Simulation summary

| formula | space group | theory | remark | E_form [eV atom⁻¹] |
|---|---|---|---|---|
| SnGe2Se3 | P3m1 | AM05 | doubtful: it includes the strain energy of another functional's geometry | -0.3 |
| hexagonal AuAg3 | P6_3/mmc, hexagonal | PET-OMAD-S (machine-learned potential) | - | 0.0 |
| CuPt-type GaAs0.5Sb0.5 | - | PET-OMAD-S (machine-learned potential) | - | -0.2 |
| orthorhombic Nb2VC3 | Immm, orthorhombic | GGA-PBEsol | - | -0.5 |
| In5AlAs6 | Cm | GGA-PBE | - | -0.3 |
| monoclinic ordered Ge0.6Si0.4 | Cm, monoclinic | PET-OMat-S (machine-learned potential) | - | 0.0 |
| Hf2SiGeO8 | P-1 | PW91 | doubtful: it includes the strain energy of another functional's geometry | -2.8 |
| monoclinic Hf3ZrTi2N6 | C2/m, monoclinic | SevenNet-0 (machine-learned potential) | - | -1.8 |
| rhombohedral Ti3Hf2C2N3 | R3m, rhombohedral | GGA-PBE | doubtful: it includes the strain energy of another functional's geometry | -1.5 |
| cubic Rb2BiAsO6 | Fm-3m, cubic | GGA-PBEsol | - | -1.2 |
| monoclinic H4SnN2F2 | C2/m, monoclinic | DFT-LDA | doubtful: it includes the strain energy of another functional's geometry | -1.2 |
| cubic Y3InP4 | Pm-3m, cubic | SevenNet-0 (machine-learned potential) | - | -1.2 |
| rhombohedral BiSbSe3 | R3m, rhombohedral | r2SCAN+D4 | doubtful: it includes the strain energy of another functional's geometry | -0.3 |
| Sc2In2AlGaN6 | Pm | GGA-PBEsol | doubtful: it includes the strain energy of another functional's geometry | -1.0 |
| tetragonal YSc2In2N5 | I4mm, tetragonal | GGA-PBE | - | -0.9 |
| monoclinic Sn2GeSi2CN8 | Pm, monoclinic | DFT-LDA | - | -0.4 |